Simulation summary

Q: What does r2SCAN give for a Zn atom (bonded to 4 O; 3.94 Å from the defect) at an O vacancy holding one H (charge +1; as H on metal; the missing O was bonded to 1 In and 3 Zn; nearest metals Zn at 1.8 Å, Zn at 2.0 Å, In at 2.2 Å, Zn at 2.6 Å and Ga at 3.3 Å) in amorphous InGaZnO4 (remark: not checked against measurements; a learned potential made the glass; without the cell's charged background, about 0.2 eV higher per unit of positive charge; with the core hole its sign may differ)?
A: The initial-state Zn 1s core-level binding energy shift relative to the Zn average in the defect-free film is 0.17 eV and the initial-state chemical shift of the Zn 1s XPS binding energy from the same atom's defect-free value is 0.10 eV.